DFT results

Ta2GaB [Cm]; DFT (PBEsol); density of states within about 0.4 eV of the Fermi level: 0.316 states/eV per atom
PbSi2Ge3 [P3m1]; HISS+SOC; density of states within about 0.4 eV of the Fermi level: 0.100 states/eV per atom
ZrNbSe4 [P2/m]; HSE06 hybrid DFT; density of states within about 0.4 eV of the Fermi level: 0.355 states/eV per atom
LuWO4 [P2/c]; HSE06 hybrid DFT; density of states within about 0.4 eV of the Fermi level: 0.221 states/eV per atom
Y3Cu2PdIn3 [P-62m]; r²SCAN+D3(BJ); density of states within about 0.4 eV of the Fermi level: 0.526 states/eV per atom
La6Sb3Se2S [C2/m], ε_[010] = +3%, uniaxial; r²SCAN+SOC; density of states within about 0.4 eV of the Fermi level: 0.473 states/eV per atom; energy relative to the unstrained cell: 11.78 meV/atom; uniaxial stress, positive in tension: 3.738 GPa
NiAuSn4 [P4/mmm]; AM05; density of states within about 0.4 eV of the Fermi level: 0.476 states/eV per atom
In2Ge2Ga2TeSe5 [Amm2]; HISS; density of states within about 0.4 eV of the Fermi level: 0.216 states/eV per atom